{"formula": "Ta at the Σ7 (321)[-111] symmetric tilt grain boundary in fcc Cu", "case": "substituting on the most open Cu site, one solute atom per 0.96 nm²", "xc": "r2SCAN meta-GGA", "remark": "this method missed its lab check", "ΔE_seg (bulk Cu substitutional reference, negative = exothermic segregation) [eV]": -0.78}
{"formula": "P at the coincidence interface of Cu(111) with C-terminated 3C-SiC(-1-1-1)", "case": "substituting on the most compressed Cu site, one solute atom per 0.72 nm², matched at 13:9 surface cells, rotated by 13.9°, SiC strained by -1.4% and -1.4%", "xc": "r2SCAN meta-GGA", "remark": "not checked against measurements; an idealized interface, with no sites tried inside the SiC", "ΔE_seg (bulk Cu substitutional reference, negative = exothermic segregation) [eV]": -0.86}
{"formula": "nickel at the coincidence-lattice interface between Cu(111) and the N-terminated (000-1) face of wurtzite-structure AlN", "case": "solute occupying the most compressed Cu site, one per 0.72 nm², surface cells matched 13:9, rotated by 13.9°, AlN strained -2.2% and -2.2%", "xc": "r2SCAN meta-GGA", "remark": "not checked against measurements; an idealized interface, with no sites tried inside the AlN; the cell's two interfaces act on each other across the thin layer", "ΔE_seg (bulk Cu substitutional reference, negative = exothermic segregation) [eV]": -0.06}
{"formula": "Sn at the coincidence interface of Cu(111) with two sheets of 2H-MoS2", "case": "solute occupying the most compressed Cu site, one per 1.04 nm², surface cells matched 19:12, rotated by 6.6°, MoS2 strained -0.2% and -0.2%", "xc": "r²SCAN+rVV10", "remark": "not checked against measurements; an idealized interface, with no sites tried inside the MoS2", "ΔE_seg (bulk Cu substitutional reference, negative = exothermic segregation) [eV]": 0.33}
{"formula": "fluorine at the coincidence-lattice interface between the (001) faces of Cu and TiN", "case": "most stable interstitial configuration, interfacial area of 0.83 nm² per solute, 13:9 surface-cell matching, rotated 33.7°, strains of 1.5% and 1.5% applied to TiN", "xc": "r2SCAN meta-GGA", "remark": "not checked against measurements; an idealized interface, with no sites tried inside the TiN", "ΔE_seg (bulk Cu substitutional reference, negative = exothermic segregation) [eV]": -1.86}